NaFeO6Br (#149)
functional: HSE06
formation energy: -0.4 eV/atom

LaH2Br (#166)
functional: LDA
formation energy: -1.3 eV/atom

MgZn3S4 (Pm)
functional: PBEsol
formation energy: -1.0 eV/atom

B-Ta2O5 (C2/c)
functional: r²SCAN+D3(BJ)
formation energy: -3.1 eV/atom
experiment: Ta2O5 (β, orthorhombic): formation enthalpy = -2047.3 kJ/mol, or -3.0313 eV/atom

Zr5MoN6 (#187)
functional: r2SCAN
formation energy: -1.6 eV/atom

MgTiF6 (#225)
functional: r2SCAN
formation energy: -3.8 eV/atom

Ta3Ru (Fm-3m)
functional: HSE06
remark: doubtful: it includes the strain energy of another functional's geometry
formation energy: -0.3 eV/atom

LuInNb2O8 (#8)
functional: LDA
remark: doubtful: it includes the strain energy of another functional's geometry
formation energy: -3.0 eV/atom

ReNi5 (#189)
functional: OFR2
formation energy: 0.0 eV/atom

Mg2Zn3O5 (#119)
functional: BLYP
remark: doubtful: it includes the strain energy of another functional's geometry
formation energy: -2.0 eV/atom

GeSnS2 (#12)
functional: LDA
formation energy: -0.4 eV/atom

Ca3Cd2P4 (C2/m)
functional: r²SCAN+D3(BJ)-ATM
formation energy: -0.9 eV/atom

BeCu2Cl4 (I-42m)
functional: r2SCAN
formation energy: -1.0 eV/atom

Mg2HfTaN4 (P2/m)
functional: SevenNet-0 (machine-learned potential)
formation energy: -1.3 eV/atom

Y2LuF3Br6 (#12)
functional: SCAN+rVV10
formation energy: -3.0 eV/atom

Cd3Hg3S2Se4 (#164)
functional: r2SCAN
formation energy: -0.4 eV/atom

Ag4HfTe3S (#8)
functional: r²SCAN+rVV10+SOC
formation energy: -0.4 eV/atom

K2TlVSe4 (#121)
functional: r2SCAN
formation energy: -1.0 eV/atom

AlGaSSe2 (#9)
functional: r²SCAN+D4
remark: doubtful: it includes the strain energy of another functional's geometry
formation energy: -0.9 eV/atom

Ca5Sb2OTe (P4/mmm)
functional: LDA
formation energy: -1.8 eV/atom

BaMgTe2 (R3m)
functional: PBEsol
formation energy: -1.2 eV/atom

LuRuSn (#129)
functional: PBEsol+SOC
remark: doubtful: it includes the strain energy of another functional's geometry
formation energy: -0.5 eV/atom

SrNbO3 (P4/mbm)
functional: r2SCAN
formation energy: -3.1 eV/atom

Y2CuAg (Amm2)
functional: BLYP
remark: doubtful: it includes the strain energy of another functional's geometry
formation energy: -0.3 eV/atom

ZrTiN2O (#12)
functional: HSE06
formation energy: -2.2 eV/atom

Ru4Al9In3 (#10)
functional: r2SCAN
formation energy: -0.4 eV/atom

NiAlP (#216)
functional: RPA@r²SCAN
formation energy: -0.5 eV/atom

La2CuGe (#225)
functional: PBEsol
formation energy: -0.5 eV/atom

In2Ga3As4P (I-4m2)
functional: HSE06
remark: doubtful: it includes the strain energy of another functional's geometry
formation energy: -0.4 eV/atom

Na3AuS2 (#167)
functional: r²SCAN+D4
formation energy: -1.1 eV/atom

Sn2S3 (P-3m1)
functional: MACE-MPA-0 (machine-learned potential)
remark: doubtful: it includes the strain energy of another functional's geometry
formation energy: -0.3 eV/atom
experiment: Sn2S3 (Pnma): formation enthalpy = -63 kcal/mol (298 K)

Bi2ScAlO6 (#146)
functional: WC
formation energy: -2.3 eV/atom